Relaxed structures from a DFT study of one Ta atom on free-standing monolayer 1H-MoS2 with two S vacancies, one in each face and as close as they can be, at 4% biaxial tension

They can include metastable forms and reference structures, such as a clean host or a free molecule. Learned potentials proposed many of the starting structures, and made any amorphous part.

A slab (Mo27S52Ta, net moment 3 μB), relaxed in r2SCAN+rVV10:
80
Lattice="14.8468 8.5718 0 -14.8468 8.5718 0 0 0 17" pbc="T T F"
S -1.618 3.036 6.902
S 1.798 14.261 6.904
S 1.598 2.834 7.047
S -4.955 2.891 7.005
S -9.861 5.733 7.028
S 3.298 5.717 7.044
S 6.599 5.727 7.046
S 9.892 5.735 7.035
S -6.596 5.753 7.024
S -3.31 5.804 7
S 0.014 5.773 7.029
S -11.616 8.575 7.047
S -8.267 8.606 7.043
S -4.962 8.625 7.035
S -1.654 8.617 7.022
S 1.663 8.591 7.025
S 4.967 8.57 7.035
S 8.249 8.593 7.031
S 11.505 8.581 6.955
S 0.005 11.443 7.007
S 3.351 11.41 7
S 6.615 11.439 7.021
S -6.608 11.46 7.046
S -3.3 11.456 7.032
S -1.683 14.281 6.958
S 4.924 2.867 7.053
Mo -1.761 1.136 8.38
Mo 0.083 15.087 8.384
Mo -6.592 3.839 8.535
Mo -3.304 3.894 8.488
Mo -0.012 3.854 8.528
Mo -11.535 6.67 8.528
Mo -4.951 6.716 8.541
Mo -1.653 6.719 8.537
Mo 11.574 6.707 8.51
Mo 3.32 9.534 8.542
Mo 0.009 9.551 8.536
Mo 9.909 9.556 8.529
Mo -1.638 12.412 8.531
Mo 1.7 12.371 8.489
Mo 4.972 12.388 8.537
Mo 1.599 0.947 8.605
Mo 3.27 3.812 8.562
Mo 6.588 3.828 8.566
Mo -8.238 6.694 8.551
Mo 1.657 6.698 8.551
Mo 4.951 6.675 8.562
Mo 8.257 6.693 8.558
Mo -9.93 9.534 8.561
Mo 6.613 9.54 8.552
Mo -6.611 9.558 8.562
Mo -3.299 9.565 8.553
Mo -4.942 12.412 8.558
S -4.928 2.904 10.028
S -1.674 2.903 10.001
S -3.301 5.761 10.046
Ta 14.455 8.373 10.01
S 11.665 8.61 10.044
S 3.319 11.44 10.047
S 0.03 11.461 10.029
S 1.66 14.277 10.002
S -1.581 14.406 10.047
S 1.589 2.841 10.098
S 4.924 2.866 10.075
S -9.885 5.725 10.054
S -6.589 5.741 10.061
S 3.289 5.725 10.078
S 6.605 5.734 10.081
S -0.006 5.755 10.054
S 9.934 5.759 10.053
S -11.612 8.563 10.097
S -8.265 8.594 10.077
S -4.952 8.61 10.071
S -1.643 8.612 10.062
S 1.657 8.603 10.062
S 4.96 8.586 10.071
S 8.275 8.605 10.068
S -6.599 11.461 10.08
S -3.279 11.472 10.069
S 6.617 11.451 10.061

A slab (Mo27S52Ta, net moment 3 μB), relaxed in r2SCAN+rVV10:
80
Lattice="14.8468 8.5718 0 -14.8468 8.5718 0 0 0 17" pbc="T T F"
S 1.618 3.009 6.903
S -1.798 14.236 6.902
S -1.597 2.807 7.048
S 4.957 2.865 7.005
S -9.89 5.709 7.034
S -6.598 5.702 7.046
S -3.297 5.691 7.043
S -0.013 5.747 7.028
S 6.597 5.727 7.024
S 9.862 5.708 7.028
S 3.311 5.778 6.999
S -4.966 8.545 7.035
S 11.616 8.55 7.047
S -11.503 8.556 6.955
S -8.248 8.568 7.032
S -1.662 8.565 7.024
S 1.655 8.592 7.022
S 4.963 8.599 7.035
S 8.268 8.581 7.043
S -6.614 11.413 7.022
S -3.349 11.385 6.999
S -0.004 11.418 7.005
S 3.302 11.43 7.032
S 6.609 11.434 7.046
S 1.685 14.255 6.956
S -4.923 2.841 7.053
Mo 1.763 1.109 8.381
Mo -0.081 15.062 8.38
Mo 0.013 3.829 8.528
Mo 6.593 3.814 8.535
Mo 3.305 3.868 8.488
Mo -11.572 6.681 8.51
Mo 1.654 6.693 8.537
Mo 4.952 6.69 8.541
Mo -9.908 9.53 8.529
Mo -3.318 9.508 8.541
Mo -0.007 9.526 8.536
Mo -1.698 12.346 8.488
Mo -4.971 12.363 8.536
Mo 1.638 12.386 8.53
Mo -3.311 15.216 8.528
Mo -1.598 0.921 8.605
Mo -6.588 3.802 8.566
Mo -3.27 3.787 8.562
Mo -4.95 6.649 8.562
Mo -8.256 6.668 8.558
Mo -1.656 6.672 8.551
Mo 8.239 6.669 8.551
Mo -6.611 9.515 8.553
Mo 3.3 9.539 8.553
Mo 6.612 9.533 8.561
Mo 9.931 9.509 8.561
Mo 4.943 12.387 8.558
S 1.675 2.878 10
S 4.929 2.878 10.028
S 3.302 5.736 10.046
Ta -14.454 8.344 10.009
S -11.662 8.583 10.046
S -3.317 11.415 10.046
S -0.029 11.435 10.028
S -1.657 14.253 10
S 1.581 14.381 10.046
S -4.923 2.841 10.075
S -1.588 2.815 10.098
S -9.932 5.734 10.053
S -6.604 5.709 10.08
S -3.288 5.699 10.077
S 0.007 5.73 10.054
S 6.59 5.716 10.061
S 11.613 8.538 10.098
S -8.273 8.579 10.068
S -4.958 8.56 10.071
S -1.656 8.578 10.061
S 1.644 8.587 10.062
S 4.953 8.584 10.071
S 8.266 8.568 10.077
S -6.615 11.425 10.062
S 3.28 11.446 10.068
S 6.6 11.435 10.08
S -4.96 14.272 10.054

A slab (Mo27S52Ta, net moment 3 μB), relaxed in r2SCAN+rVV10:
80
Lattice="14.8468 8.5718 0 -14.8468 8.5718 0 0 0 17" pbc="T T F"
S -1.669 2.802 6.938
S 1.666 2.802 6.938
S -0.001 5.802 6.93
S -11.219 8.459 6.877
S 11.217 8.46 6.878
S -6.551 5.691 6.975
S -3.278 5.723 6.972
S 3.275 5.722 6.972
S 6.548 5.691 6.975
S -8.082 8.528 6.966
S 8.08 8.528 6.967
S -4.872 8.575 6.976
S -1.629 8.613 6.977
S 1.627 8.613 6.977
S 4.869 8.574 6.977
S -9.854 11.405 6.988
S -6.579 11.412 6.979
S 6.577 11.411 6.979
S 9.851 11.405 6.989
S -3.275 11.469 6.985
S -0.001 11.498 6.991
S 3.273 11.469 6.985
S -5.013 14.245 6.989
S 5.011 14.244 6.988
S -1.624 14.41 7.006
S 1.622 14.409 7.005
Ta -0.001 1.182 8.184
Mo -3.311 3.82 8.479
Mo 3.308 3.819 8.479
Mo -0.001 3.961 8.455
Mo -8.164 6.64 8.5
Mo 8.162 6.64 8.501
Mo -11.453 6.664 8.501
Mo -4.905 6.665 8.495
Mo -1.63 6.699 8.493
Mo 1.628 6.699 8.493
Mo 4.903 6.665 8.496
Mo 11.451 6.665 8.501
Mo -12.557 9.48 8.493
Mo -9.69 9.454 8.498
Mo -6.505 9.508 8.502
Mo 6.503 9.508 8.502
Mo 9.688 9.455 8.499
Mo 12.556 9.481 8.495
Mo -3.257 9.556 8.501
Mo -0.001 9.575 8.501
Mo 3.255 9.555 8.501
Mo -8.237 12.366 8.498
Mo -4.958 12.365 8.503
Mo 4.956 12.364 8.503
Mo 8.235 12.366 8.498
Mo -1.646 12.452 8.505
Mo 1.644 12.452 8.505
Mo 0 15.356 8.517
S -1.647 2.808 9.95
S 1.643 2.806 9.95
S -6.545 5.69 10.021
S -3.276 5.703 10.007
S 3.273 5.703 10.008
S 6.543 5.69 10.021
S 9.831 5.674 10.017
S -0.001 5.77 10.04
S -8.085 8.526 10.035
S 8.083 8.526 10.035
S -4.87 8.569 10.023
S -1.629 8.604 10.021
S 1.626 8.604 10.021
S 4.868 8.569 10.023
S -9.868 11.411 9.999
S -6.582 11.412 10.023
S 6.58 11.412 10.023
S 9.866 11.412 9.999
S -3.277 11.466 10.02
S -0.001 11.494 10.015
S 3.275 11.466 10.02
S 5.014 14.246 10.017
S -1.635 14.401 10.008
S 1.634 14.401 10.008
S -11.244 8.46 10.122
S 11.242 8.46 10.123

A slab (Mo27S52Ta, net moment 3 μB), relaxed in r2SCAN+rVV10:
80
Lattice="14.8468 8.5718 0 -14.8468 8.5718 0 0 0 17" pbc="T T F"
S -11.43 8.465 6.902
S 11.43 8.466 6.902
S -1.659 2.901 6.956
S 1.658 2.901 6.956
S -6.578 5.707 7.022
S -3.297 5.714 7.032
S 0 5.721 7.034
S 3.296 5.714 7.032
S 6.578 5.707 7.022
S -8.186 8.548 7
S 8.186 8.548 6.999
S -4.918 8.568 7.035
S -1.64 8.575 7.046
S 1.639 8.575 7.046
S 4.917 8.568 7.035
S -9.887 11.429 7.006
S -6.588 11.419 7.024
S -3.281 11.44 7.044
S 3.281 11.439 7.043
S 6.587 11.419 7.024
S 9.886 11.429 7.005
S -4.972 14.256 7.028
S 4.971 14.256 7.028
S -1.634 14.355 7.048
S 1.633 14.354 7.048
S 0 11.457 7.053
Mo -13.004 9.54 8.38
Mo 13.003 9.541 8.38
Mo -3.301 3.795 8.53
Mo -0.001 3.778 8.51
Mo 3.3 3.795 8.53
Mo -11.524 6.666 8.528
Mo -8.222 6.655 8.537
Mo 8.222 6.655 8.537
Mo 11.523 6.666 8.528
Mo -9.844 9.497 8.488
Mo -6.577 9.513 8.542
Mo 6.576 9.513 8.541
Mo 9.843 9.497 8.488
Mo -8.247 12.372 8.536
Mo 8.246 12.372 8.536
Mo -4.936 6.658 8.553
Mo -1.648 6.657 8.558
Mo 1.647 6.657 8.558
Mo 4.935 6.658 8.553
Mo -3.285 9.529 8.562
Mo 0 9.535 8.567
Mo 3.284 9.529 8.562
Mo -4.951 12.37 8.551
Mo -1.646 12.416 8.562
Mo 1.645 12.416 8.562
Mo 4.951 12.37 8.551
Mo 0 15.296 8.605
Ta 0 0.452 10.009
S -1.603 2.749 10.046
S 1.601 2.748 10.046
S -11.516 8.58 10
S -8.228 8.56 10.046
S 8.227 8.56 10.046
S 11.516 8.58 10
S -9.89 11.399 10.028
S 9.889 11.399 10.028
S -9.881 5.71 10.054
S -6.588 5.699 10.062
S -3.294 5.686 10.068
S 0 5.672 10.053
S 3.293 5.686 10.068
S 6.588 5.699 10.062
S 9.88 5.71 10.054
S -4.936 8.567 10.071
S -1.643 8.567 10.081
S 1.643 8.567 10.08
S 4.935 8.567 10.071
S -6.602 11.418 10.061
S -3.293 11.444 10.077
S 3.292 11.444 10.077
S 6.601 11.418 10.061
S 0 11.457 10.076
S -1.645 14.358 10.098
S 1.645 14.358 10.098
